Simulation summary

the surface reaction N₂H₄(ads) → 2 NH₂(ads) on Mo(110) with C₆H₆ preadsorbed at a coverage of 1.1 nm⁻² (in-plane cell area 1.75 nm²) was studied in RPBE//rev-vdW-DF2 (remark: not checked against measurements), where its reaction energy E_rxn, non-interacting separate adsorbates equals -2.70 eV. Within B3LYP-D4/C-PCM, the transition state in the aqueous cleavage of the Hf-O bond of Hf(OH)3-OY(OH)2(H2O) (a cluster model of doped or mixed HfO2) by water (3 further explicit waters, in pure water, hydrolysis; at this point: Hf-O breaks) is found to have a d(Hf–O) for the bond to the leaving group of 2.684 angstrom and an imaginary frequency magnitude of 77 cm⁻¹. the gas-phase addition reaction of MoO₂Br₂ with HF giving MoO(OH)Br₂F was studied in ωB97X-D3(BJ), where its Hirshfeld charge on Mo in the product equals 0.89 e. An O atom (bonded to 1 In, 1 Ga and 1 Zn; 2.80 Å from the defect) at interstitial H (charge -1; as H on metal; nearest metals In at 1.8 Å, In at 1.9 Å, Zn at 2.8 Å, Ga at 2.9 Å and Zn at 3.2 Å) in amorphous In-Ga-Zn-O (In:Ga:Zn = 5:1:3) was studied in HSE06 on r2SCAN geometries (remark: such values missed their lab check; a learned potential made the glass; usually not the lowest form at this charge), where its electric quadrupole coupling constant C_Q of the O-17 nucleus equals 4.31 MHz.